Simulation summary

| Compound | Symmetry | Case | Theory | Lowest optical phonon at the zone centre (negative if imaginary) [cm⁻¹] |
|---|---|---|---|---|
| R8 Si | R-3 | -1% biaxial strain in the (0001) plane | SCC-DFTB (tight binding) | 129.3 |